First-principles data

| Crystal | Space group | Theory | Result |
|---|---|---|---|
| HfZr5N6 | P4/mmm, no. 123 | HSE03+SOC | DOS within ~0.4 eV of EF 0.285 states/eV per atom |
| NbCr3C4 | Pm-3m, no. 221 | AM05 | DOS within ~0.4 eV of EF 0.866 states/eV per atom; spin polarization near the Fermi level 47.34 %; maximum spin magnetic moment on a single atom 1.394 μ_B |
| Ta3VPt4 | I4/mmm | AM05 | DOS within ~0.4 eV of EF 0.682 states/eV per atom |
| HfAgGa | Amm2, no. 38 | DFT-PBEsol | DOS within ~0.4 eV of EF 0.538 states/eV per atom; G_VRH 64.22 GPa; modulus of elasticity (Hill average) 165.7 GPa; maximum zone-centre phonon frequency ω_max of the modelled cell 224.9 cm-1; Drude ħω_p (rms average over x, y and z) 4.471 eV; direction-averaged resistivity scaling figure of merit (ρ0λ) 12.93 10⁻¹⁶ Ω m² |